Computed values

crystal, space group, case, functional, remark, result
amorphous In-Ga-Zn-O (In:Ga:Zn = 3:1:2), -, "O atom (bonded to 3 In and 1 Zn; 2.65 Å from the defect) at an O vacancy (charge 0; the missing O was bonded to 2 In and 2 Zn; nearest metals Zn at 1.7 Å, In at 2.0 Å, Zn at 2.3 Å, In at 2.5 Å and In at 3.2 Å)", LAK on r²SCAN geometries, such values missed their lab check; a learned potential made the glass; it may ionize in a larger cell, ¹⁷O quadrupolar coupling constant C_Q -2.35 MHz
amorphous In-Ga-Zn-O (In:Ga:Zn = 5:1:3), -, "In atom (neighbours O at 2.03, 2.03, 2.09, 2.34 and 2.40 Å; nearest metal Ga at 3.03 Å; 3.08 Å from the defect) at interstitial H (charge +1; as a hydroxyl; nearest metals Zn at 2.4 Å, In at 2.7 Å, In at 2.9 Å, In at 2.9 Å and In at 2.9 Å)", r2SCAN, "not checked against measurements; a learned potential made the glass; includes a lasting rearrangement of the glass; without the cell's charged background, about 0.2 eV higher per unit of positive charge; with the core hole its sign may differ", initial-state In 1s core-level binding energy shift relative to the In average in the defect-free film 0.22 eV; initial-state ΔBE(In 1s) vs. the same atom without the defect 0.34 eV
fluorinated hexagonal wurtzite (P6_3mc) ZnO(10-10) with 11.9 F/nm², -, "reaction Zn* + 2 F* + 2 THF(g) → Zn vacancy + ZnF2(THF)2(g) at a top Zn atom (originally bonded to 4 F and 1 O), 1.34 nm² surface cell", ωB97M-V//r²SCAN+rVV10, "not checked against measurements; the surface is metastable, as it has a lower form", energy change of the overall reaction per etched atom 1.02 eV
five-coordinate site of α-AlF₃(01-12), -, "reaction Al* + 3 F* + 3 C2H6(g) → Al vacancy + Al(C2H5)3(g) + 3 HF(g) at a top Al atom (originally bonded to 5 F), 1.92 nm² surface cell", RPBE//r²SCAN+rVV10, r2SCAN+rVV10 missed its lab check on which materials etch, energy change of the overall reaction per etched atom 9.23 eV
HBr adsorbed at the bare (-111) face of monoclinic HfO₂, -, "intact molecule, surface coverage 0.76 nm^-2", r²SCAN+rVV10, "not checked against measurements; at best metastable, as a reacted form is lower in r2SCAN+rVV10", adsorption energy E_ads (negative = exothermic) -0.50 eV
hydrolysis of the Si–H bond of the silicon cluster model SiH(SiH₃)₂-H in water, -, "extra explicit H2O: 4, medium: pure water, mechanism: associative", PBE0-D3(BJ)/SMD//B3LYP-D4, this method missed its lab check; the change with temperature is unreliable, "log10 k (Eyring, per bond, k in s⁻¹, 80 °C, pure water) -5.2; log10 k (Eyring, per bond, k in s⁻¹, 160 °C, pure water) -3.6"
tetragonal Al3 Nb1, I4/mmm, "Nb interstitial (Nbᵢ), tetragonal D0_22, defect forces one Al out of its lattice position", RPBE + defect scattering theory, "not checked against measurements; only the initial slope, as a whole at.% may add far less; less reliable, as a host atom has left its site; may not be converged with the cell's size", "average residual resistivity per at.% over crystal directions, dilute limit 339 μΩ cm per at.%"
"(Y, Al) co-substituted perovskite SrTiO₃ (4 Y on Sr sites and 4 Al on Ti sites per 8 formula units)", -, "SQS, no configurational averaging, zero stress, space group: P1", PBEsol, not checked against measurements, "lowest zone-center optical phonon frequency of the 40-atom cell without LO-TO splitting 72 1/cm; highest long-wavelength optical phonon frequency (40-atom cell, no longitudinal-transverse splitting) 785 1/cm"
cubic Mo, Im-3m, "Ti-O pair (Ti on Mo's site and interstitial O), cell with 108 lattice sites, defect–defect distance 1.87 Å, 4 bridging host atoms, O 5-fold coordinated to Mo", r2SCAN, not checked against measurements, Eb (positive if bound) 0.853 eV
amorphous Si3N4 with 4.3 NH2 and 4.3 NH per nm², -, "reaction N-H* + HfCp(NMe2)3 → N-Hf(C5H5)(NMe2)2* + HNMe2 (HfCp(NMe2)3 = (cyclopentadienyl)tris(dimethylamido)hafnium) at a full inhibitor layer of benzenethiol (bound by PhSH + NH2* → C6H5S* + NH3; 3.4 per nm²), 1.16 nm² cell", rev-vdW-DF2//r²SCAN+rVV10, "not checked against measurements; from a constrained structure, not a true saddle; its edge-sharing tetrahedra may be unusually reactive; one patch of a glass that a learned potential made; the slab has a lower form", "ETS − E(separated reactants) 6.64 eV; surface reaction barrier starting from the adsorbed state 7.31 eV; ΔETS, inhibited minus uninhibited surface, each at its best site 6.94 eV"
gas-phase ion-pair formation e⁻ + GaMe2(CF3) → GaMe(CF3)⁺ + CH3⁻ + e⁻, -, -, ωB97M-V//ωB97X-D3(BJ), not checked against measurements, thermochemical onset at 0 K 10.22 eV
the reaction W(CO)3* → W(CO)2* + CO* on Si-terminated tetragonal WSi2(112), -, -, RPBE//rev-vdW-DF2, -, activation energy (Ea) relative to the adsorbed reactant state 0.87 eV
one adsorbed Al atom at an A-type step (square microfacet) of Al(111) with an alternating Al–Mn step edge, -, -, RPBE, "the same calculation in r2SCAN+rVV10 missed its lab check on barriers; the adatom is partly embedded, or the surface buckles under it; the added element's arrangement is assumed", step-edge diffusion barrier (hopping along the step's foot) 0.312 eV
cubic S1 Zn1, F-43m, "intrinsic stacking fault on (111), 2% in-plane biaxial tension (strain)", HSE06 on r²SCAN geometries, not checked against measurements, fault energy per unit area 7.4 mJ/m²
surface-bound SiCl₂ on (10-11)-oriented hexagonal MoSi₂ with silicon termination, -, -, detailed balance with unit sticking on rev-vdW-DF2, "this method missed its lab check on binding energies; some starts fell apart, so it may be short-lived", log10 of the desorption rate constant in s⁻¹ at 200 °C -7.5; log10 of the desorption rate constant in s⁻¹ at 300 °C -3.3; log10 of the desorption rate constant in s⁻¹ at 400 °C -0.3
CH adsorbed on Ir(111) precovered with 9.7 F per nm², -, 1.03 nm² cell, RPBE//rev-vdW-DF2, the same calculation in rev-vdW-DF2 missed its lab check on clean surfaces, formation energy referenced to gas-phase CH₄ and H₂ 1.03 eV; change in E_ads with respect to the pristine surface (positive = less strongly bound) 0.20 eV
monoclinic Ga1 In1 O4 Zn1, P2/m, "vacancy–Si defect pair (V_Zn–Si_Ga), Ga and Zn ordered in rows, charge 0, spin 1/2, about C1 symmetry, nucleus: Si with 4 O at 1.62 to 1.68 Å, part of the defect, 5.26 Å from the atom with the most spin", HSE06, this charge is never the stable one, Voronoi spin population of the atom 0.000 electrons
rutile TiO2, P42/mnm, "Cr on Ti's site, with the pure elements as reservoirs", rev-vdW-DF2 with HSE06 band edges, not checked against measurements, formation energy with the Fermi level at midgap 3.75 eV; defect charge state q (EF at midgap) -1 e
amorphous In-Ga-Zn-O (In:Ga:Zn = 4:1:1), -, "O atom (bonded to 3 In and 1 Zn; 2.89 Å from the defect) at interstitial H (charge -1; as H on metal; nearest metals Zn at 1.7 Å, In at 2.3 Å, In at 2.4 Å, In at 2.5 Å and In at 3.0 Å)", r2SCAN, such values missed their lab check; a learned potential made the glass; usually not the lowest form at this charge; includes a lasting rearrangement of the glass, ¹⁷O quadrupolar coupling constant C_Q 2.53 MHz; EFG asymmetry parameter η 0.71
cubic Al3 Sc1, Pm-3m, Zn dopant on a Sc site (Zn_Sc), RPBE + defect scattering theory, not checked against measurements, specific residual resistivity (dilute limit) 18.7 μΩ cm per at.%
gas-phase dissociative ionization e⁻ + HfCl2(NMe2) → HfCl2⁺ + NMe2 + 2 e⁻, -, -, PBE0-D3(BJ)//ωB97X-D3(BJ), not checked against measurements, thermochemical onset at 0 K 11.51 eV
amorphous In-Ga-Zn-O (In:Ga:Zn = 2:2:1), -, "In atom (bonded to 4 O; 3.69 Å from the defect) at interstitial H (charge -1; as H on metal; nearest metals In at 1.9 Å, In at 1.9 Å, Zn at 3.0 Å, Ga at 3.3 Å and In at 3.4 Å)", HSE06 on r²SCAN geometries, "such values missed their lab check, which had only other elements; a learned potential made the glass; usually not the lowest form at this charge", C_Q (e²qQ/h) of ¹¹⁵In -301 MHz
Al substituting for Ir at the asymmetric 52.2° grain boundary (3 -4 0)/(2 -11 10) (Σ75) in CsCl-type IrAl, -, "lowest arrangement found, 1.49 antisite atoms per nm²", LAK + Landauer transport, the same calculation in r2SCAN missed its lab check on pure metals' clean boundaries; may not be converged, resistance–area product (RA) 10.8 fΩ m²; mean electron reflection probability 75.2 %; G/A (Landauer) 0.06965 ×10¹⁵ S/m²
Langmuir–Hinshelwood step Co(CH₂CHCH₂)* + H* → Co* + CH₃CHCH₂* on Si-terminated CoSi₂(111), -, -, optB88-vdW//rev-vdW-DF2, "the same calculation in rev-vdW-DF2 missed its lab check; the saddle is only one stage's, and another may be higher; DFT didn't follow the whole path", transition-state energy relative to the separately adsorbed reactants 1.22 eV
molybdenite (MoS₂), P6₃/mmc, As dopant on a Mo site (As_Mo), r²SCAN+rVV10, -, QTAIM charge of the As atom with the defect in the 0 charge state 0.95 e; QTAIM charge of the As atom with the defect in the -1 charge state 0.89 e; QTAIM charge of the As atom with the defect in the -2 charge state 0.92 e
the gas-phase dissociation FeCl(CO) → FeCl + CO, -, -, PBE0-D3(BJ)//ωB97X-D3(BJ), not checked against measurements; a ground state's spin is unsure, bond dissociation energy D_0 1.69 eV
amorphous In-Ga-Zn oxide (In:Ga:Zn = 3:2:1), -, "O atom (bonded to 2 In and 1 Ga; 3.82 Å from the defect) at an O vacancy (charge +2; the missing O was bonded to 2 In, 1 Ga and 1 Zn; nearest metals Zn at 2.5 Å, In at 2.8 Å, Ga at 2.8 Å, In at 3.3 Å and In at 3.5 Å)", HSE06 on r²SCAN geometries, such values missed their lab check; a learned potential made the glass; includes a lasting rearrangement of the glass, ¹⁷O quadrupolar coupling constant C_Q 5.19 MHz
gas-phase dissociative ionization e⁻ + SiMe2Cl → SiMeCl⁺ + CH3 + 2 e⁻, -, -, B2GP-PLYP-D3(BJ)//ωB97X-D3(BJ), not checked against measurements, thermochemical onset at 0 K 10.86 eV
cubic Cu, Fm-3m, "sheared along [11-2] on the (111) plane with hydrostatic pressure held at 8 GPa, remaining stresses relaxed, stress and strain referenced to the hydrostatically compressed crystal", PBEsol, -, Cauchy shear stress at 1.4% shear strain 0.60 GPa; Cauchy shear stress at 3.5% shear strain 1.35 GPa; Cauchy shear stress at 7% shear strain 2.26 GPa; Cauchy shear stress at 10.5% shear strain 2.72 GPa; Cauchy shear stress at 12.2% shear strain 2.80 GPa; Cauchy shear stress at 14% shear strain 2.79 GPa
"H-precovered 4H-SiC(000-1) surface with bilayer steps, bare only where the reaction needs open sites", -, "reaction SiH2(g) → SiH2* (addition to dangling bonds; the Si atom bridges the two sites) at an atom of a step's edge and a top atom bonded to it (bare Si and bare C), 2.62 nm² surface cell", r²SCAN+rVV10, a structure isn't fully relaxed, ΔZPE of reaction (separated reactants → product) 0.18 eV
reaction RhCp(CO)2(g) → Rh(s) + 5/2 C2H2(g) + 2 CO(g), -, -, ωB97M(2) with measured sublimation enthalpies, the same calculation in ωB97M-V missed its lab check, reaction enthalpy at 298 K 5.70 eV
Si, -, "Zn–B defect pair (Zn_Si–B_Si), lowest-energy configuration for each charge state", r2SCAN, the spin is unsure, "algebraically smallest eigenvalue of Pij, the elastic dipole tensor, in the 0 charge state (positive if the crystal expands) -8.1 eV; intermediate eigenvalue of the elastic dipole tensor in charge state 0 (positive for lattice expansion) -7.7 eV; highest principal component of the elastic dipole tensor, P_max (charge state 0, positive for expansion of the host) -1.2 eV"